Compound; Space group; Method; Theoretical band gap [eV]
W₄Nb₃Mo; No. 8; HISS+SOC; 0.00